DFT results

Formula & System & Functional & Remark & Result \\
\hline
amorphous InGaZnO4 of low density (4.75 g/cm³) & O atom (bonded to 1 In, 1 Ga and 1 Zn; 3.75 Å from the defect) at interstitial H (charge -1; as H on metal; nearest metals Ga at 1.7 Å, Zn at 1.7 Å, Zn at 3.4 Å, In at 3.6 Å and Zn at 3.6 Å) & r2SCAN meta-GGA & such values missed their lab check; a learned potential made the glass; usually not the lowest form at this charge & C_Q(¹⁷O) 5.13 MHz; quadrupolar asymmetry parameter η_Q 0.85 \\
a-InGaZnO (In:Ga:Zn = 1:2:1) & O atom (bonded to 1 In and 2 Ga; 3.06 Å from the defect) at an O vacancy (charge 0; the missing O was bonded to 1 In and 2 Ga; nearest metals In at 1.6 Å, Ga at 1.7 Å, Ga at 2.9 Å, In at 3.1 Å and Zn at 3.4 Å) & r2SCAN meta-GGA & such values missed their lab check; a learned potential made the glass; includes a lasting rearrangement of the glass & C_Q(¹⁷O) 4.74 MHz; quadrupolar asymmetry parameter η_Q 0.83 \\
amorphous Ga-Zn oxide (Ga:Zn = 2:1) & O atom (bonded to 3 Ga; 3.29 Å from the defect) at an O vacancy (charge +2; the missing O was bonded to 3 Ga; nearest metals Ga at 2.0 Å, Ga at 2.2 Å, Ga at 2.4 Å, Zn at 3.1 Å and Ga at 3.1 Å) & HSE06 on r2SCAN geometries & such values missed their lab check; a learned potential made the glass & C_Q(¹⁷O) 6.41 MHz \\
amorphous In-Zn oxide (In:Zn = 2:1) & O atom (bonded to 3 In and 1 Zn at 1.92 to 2.23 Å), defect-free, quenched sample 2 & HSE06 on r2SCAN geometries & such values missed their lab check; a learned potential made the glass & C_Q(¹⁷O) -2.11 MHz \\
amorphous In-Ga oxide (In:Ga = 1:1) & O atom (bonded to 2 In and 1 Ga; 2.77 Å from the defect) at interstitial H (charge -1; as H on metal; nearest metals Ga at 1.6 Å, Ga at 2.5 Å, Ga at 2.5 Å, In at 2.9 Å and Ga at 3.2 Å) & r2SCAN meta-GGA & such values missed their lab check; a learned potential made the glass; usually not the lowest form at this charge & C_Q(¹⁷O) 5.56 MHz; quadrupolar asymmetry parameter η_Q 0.36 \\
a-InGaZnO (In:Ga:Zn = 1:1:2) & O atom (bonded to 1 In, 1 Ga and 2 Zn; 3.67 Å from the defect) at an O vacancy holding two H (charge 0; as two H on metals; the missing O was bonded to 1 In and 3 Zn; nearest metals Zn at 1.8 Å, In at 2.1 Å, Zn at 2.1 Å, Zn at 2.6 Å and Zn at 3.5 Å) & r2SCAN meta-GGA & such values missed their lab check; a learned potential made the glass; the sign means little, as η is near 1 & C_Q(¹⁷O) 1.97 MHz; quadrupolar asymmetry parameter η_Q 1 \\
amorphous oxide of In and Ga in the atomic ratio 1:2 & O atom (of a hydroxyl; neighbours In at 2.13 Å (which has 6 O), In at 2.19 Å (5 O), In at 2.30 Å (6 O); H at 1.000 Å; 1.0 Å from the defect) at interstitial H (charge +1; as a hydroxyl; nearest metals Ga at 2.5 Å, In at 2.6 Å, In at 2.6 Å, In at 2.9 Å and In at 2.9 Å) & r2SCAN meta-GGA & such values missed their lab check; a learned potential made the glass; includes a lasting rearrangement of the glass & C_Q(¹⁷O) -4.61 MHz; quadrupolar asymmetry parameter η_Q 0.84 \\
amorphous In-Ga oxide (In:Ga = 3:1) & O atom (bonded to 3 In; 2.65 Å from the defect) at interstitial H (charge -1; as a hydroxyl; nearest metals In at 2.6 Å, In at 2.6 Å, In at 3.2 Å, Ga at 3.2 Å and In at 3.3 Å) & LAK on r2SCAN geometries & such values missed their lab check; a learned potential made the glass; it may ionize in a larger cell; metals trap two of the electrons, and in HSE06 such forms are almost never as stable as charge +1 & C_Q(¹⁷O) 2.64 MHz \\
a-InGaZnO (In:Ga:Zn = 4:2:3) & O atom (bonded to 1 In, 1 Ga and 1 Zn at 1.81 to 2.01 Å), undefected host, quenched structure no. 1 & r2SCAN with semicore states & such values missed their lab check; a learned potential made the glass & C_Q(¹⁷O) 5.72 MHz \\
a-InGaZnO (In:Ga:Zn = 3:1:2) & O atom (bonded to 1 In and 2 Ga; 3.47 Å from the defect) at an O vacancy (charge +2; the missing O was bonded to 2 In and 1 Zn; nearest metals Zn at 2.0 Å, In at 2.3 Å, In at 2.6 Å, Ga at 3.2 Å and Zn at 3.3 Å) & r2SCAN meta-GGA & such values missed their lab check; a learned potential made the glass & C_Q(¹⁷O) 6.16 MHz; quadrupolar asymmetry parameter η_Q 0.50 \\
amorphous oxide of In and Ga in the atomic ratio 1:5 & O atom (bonded to 2 In and 2 Ga; 2.66 Å from the defect) at interstitial H (charge -1; as H on metal; nearest metals Ga at 1.7 Å, In at 2.3 Å, Ga at 2.5 Å, In at 2.8 Å and In at 3.1 Å) & LAK on r2SCAN geometries & such values missed their lab check; a learned potential made the glass; usually not the lowest form at this charge & C_Q(¹⁷O) -2.19 MHz \\
amorphous oxide of In and Zn in the atomic ratio 1:3 & O atom (bonded to 3 In and 2 Zn; to 2 In and 2 Zn without the defect; 2.74 Å from the defect) at an O vacancy holding one H (charge +1; as H on metal; the missing O was bonded to 1 In and 3 Zn; nearest metals Zn at 1.7 Å, In at 2.1 Å, Zn at 2.2 Å, Zn at 2.5 Å and Zn at 3.1 Å) & LAK on r2SCAN geometries & such values missed their lab check; a learned potential made the glass & C_Q(¹⁷O) -2.46 MHz \\
amorphous Ga-Zn oxide (Ga:Zn = 5:1) & O atom (bonded to 3 Ga at 1.86 to 1.87 Å), defect-free, quenched sample 2 & LAK on r2SCAN geometries & such values missed their lab check; a learned potential made the glass & C_Q(¹⁷O) 5.22 MHz \\
a-InGaZnO (In:Ga:Zn = 1:3:2) & O atom (bonded to 3 Ga; 3.86 Å from the defect) at interstitial H (charge -1; as H on metal; nearest metals In at 1.8 Å, Zn at 2.2 Å, Zn at 2.9 Å, Zn at 2.9 Å and Ga at 3.1 Å) & HSE06 on r2SCAN geometries & such values missed their lab check; a learned potential made the glass; usually not the lowest form at this charge; includes a lasting rearrangement of the glass & C_Q(¹⁷O) 5.03 MHz \\
a-InGaZnO (In:Ga:Zn = 2:1:1) & O atom (bonded to 2 In and 1 Zn; 2.82 Å from the defect) at an O vacancy holding one H (charge +1; as H on metal; the missing O was bonded to 1 In, 1 Ga and 1 Zn; nearest metals Ga at 1.8 Å, In at 2.3 Å, Zn at 2.6 Å, Ga at 3.3 Å and Zn at 3.5 Å) & LAK on r2SCAN geometries & such values missed their lab check; a learned potential made the glass & C_Q(¹⁷O) 4.73 MHz \\
a-InGaZnO (In:Ga:Zn = 2:3:1) & O atom (bonded to 1 In and 2 Ga; 2.98 Å from the defect) at an O vacancy holding one H (charge +1; as H on metal; the missing O was bonded to 1 In and 2 Ga; nearest metals Ga at 1.7 Å, In at 2.0 Å, Ga at 2.8 Å, Ga at 2.9 Å and Ga at 3.3 Å) & LAK on r2SCAN geometries & such values missed their lab check; a learned potential made the glass & C_Q(¹⁷O) -2.81 MHz \\